[WC] Ba2PdAu6Si (space group R-3m, rhombohedral), neutral Pd_Au, supercell of 30 atoms: DOS within ~0.4 eV of E_F = 0.365 states/eV per atom
[HSE] InGa4P2Sb3(11-20) slab (space group R3m, rhombohedral), 8.4 Å thin film: theoretical bandgap = 1.41 eV
[GGA-PBEsol] Ag2MoBr6, neutral Ag vacancy in a sheet, 36-atom cell: work function = 5.80 eV
[HSE] Sn4Ge2S3Te3 (space group Pm), Bi substituting for Te (next to 6 Sn), 1 in 6 (remark: doubtful: it includes the strain energy of another functional's geometry): ΔE_sub = 1.14 eV
[r2SCAN+D3(BJ)] palmierite-type Ba3Nb2O8 (space group R-3m, rhombohedral), Hf_Nb, 1 out of 4: ΔE_sub = 2.09 eV
[r²SCAN] Ta3TiCo12 (space group Immm, orthorhombic) (remark: doubtful): total magnetic moment per atom = 0.81 μ_B/atom
[GGA-PBEsol] Fr2NaInBr6 (space group Fm-3m, cubic), neutral In_i, relative to the pure elements, supercell of 30 atoms: formation enthalpy = 1.93 eV
[rSCAN] AgSbH4F2 (space group I4/mmm): DOS within ~0.4 eV of E_F = 0.076 states/eV per atom
[r2SCAN+rVV10] Ti2Pt3Cu3 (space group R32), (10-10) surface, 10.1 Å film (remark: doubtful: it includes the strain energy of another functional's geometry): specific surface energy = 2.34 J/m^2
[r²SCAN] Y2ZnIn, (110) film, ~10 Å thick: DOS within ~0.2 eV of E_F = 0.874 states/eV per atom
[PET-OMat-S (machine-learned potential)] In4GaAlP6 (space group P3m1, trigonal), neutral V_In (site 1 of 4), relative to the pure elements, supercell of 48 atoms: formation enthalpy = 3.65 eV
[r2SCAN+D3(BJ)] GeSbF5 (space group P1, triclinic): theoretical widest gap in the density of states around E_F = 4.777 eV, theoretical electronic gap between occupied and empty levels = 4.777 eV
[HSEsol] Cd3Hg4ZnS8 (space group Pm, monoclinic): theoretical widest gap in the density of states around E_F = 1.121 eV, theoretical electronic gap between occupied and empty levels = 1.121 eV
[GGA-PBEsol] RuPt2Ni2Al5 (space group P4mm): DOS within ~0.2 eV of E_F = 0.377 states/eV per atom, Hill-averaged shear modulus G_H = 74.83 GPa, Young's modulus (Voigt–Reuss–Hill average) = 198.7 GPa, elastic stiffness constant C11 = 244.0 GPa, elastic stiffness constant C12 = 165.8 GPa, elastic stiffness constant C13 = 162.2 GPa
[MACE-MPA-0 (machine-learned potential)] Rb3KZn2Ge2 (space group Pm, monoclinic), Cs_Rb (site 3 of 3), 1 out of 12: ΔE_sub = 0.02 eV
[mBJ] In2Al4AsSb5 (space group P1, triclinic): theoretical widest gap in the density of states around E_F = 0.933 eV, theoretical electronic gap between occupied and empty levels = 0.933 eV
[PET-OMat-S (machine-learned potential)] GaAl3P2As2 (space group Cmm2), Sn substituting for Ga, 1 in 4: ΔE_sub = 0.95 eV
[HSEsol] HfPd3Te7Se (space group P3m1): DOS within ~0.4 eV of E_F = 0.347 states/eV per atom
[HSE] PtNi2Cu3(0 1 0) slab (space group Cm, monoclinic), 5.2 Å thin film: theoretical bandgap = 0.00 eV
[GGA-PBEsol] MgLaCu2Al (space group I-4m2, tetragonal): DOS within ~0.2 eV of E_F = 0.783 states/eV per atom
[r²SCAN] vacancy-ordered double perovskite Rb2HfCl6 (space group Fm-3m), (111) surface, 11.7 Å film: electron affinity (EA) = 2.57 eV
[r2SCAN+SOC] A15 Mo3Ir, Ce_Mo, 1 out of 24: DOS within ~0.4 eV of E_F = 1.010 states/eV per atom
[HSE12s] Ti2Nb2In(1 1 0) slab (space group C2/m, monoclinic), 12.7 Å thin film: theoretical bandgap = 0.00 eV
[HSE] Ba2MgPd4Sb3 (space group P-4m2, tetragonal), neutral Sb_Pd (site 1 of 3), supercell of 40 atoms: DOS within ~0.4 eV of E_F = 0.336 states/eV per atom
[r²SCAN] ZrCoGe(0 1 0) slab (space group Pnma, orthorhombic), 3.9 Å thin film: DOS within ~0.2 eV of E_F = 0.922 states/eV per atom
[GGA-PBEsol] LaAuInGa2, (100) film, about 9 Å thick ({100} on the underlying tetragonal axes), with Al for the outermost Ga: mean NN distance = 2.736 Å, distance between the outermost atomic planes = 7.173 Å, distance from a substituted site to the nearest host atom in the film = 2.557 Å
[PET-OMAD-S (machine-learned potential)] Li2AuSn2 (space group I4_1/amd, tetragonal): heat of formation = -0.47 eV per atom
[HSE] VCoNi3Si7 (space group Amm2), Sb substituting for Si (site 3 of 5), 1 in 14: DOS within ~0.4 eV of E_F = 0.291 states/eV per atom
[HSE] La2CuAl6Si4(10-11) slab (space group R-3m, rhombohedral), 7.2 Å thin film (remark: doubtful: it includes the strain energy of another functional's geometry): specific surface energy = 1.17 J/m^2
[r²SCAN] H6Cu3ZnO6Cl2 (space group P-3m1, trigonal), neutral V_H, supercell of 36 atoms: average nearest-neighbor outward relaxation at the defect site = 0.130 Å, maximum atomic displacement in the host lattice = 0.177 Å
[HISS] Ta3Ag2 (space group I4/mmm, tetragonal): theoretical bandgap = 0.00 eV
[HSE] AgGaTe2(11-20) slab (space group R3m, rhombohedral), 11.1 Å thin film (remark: doubtful: it includes the strain energy of another functional's geometry): specific surface energy = 0.08 J/m^2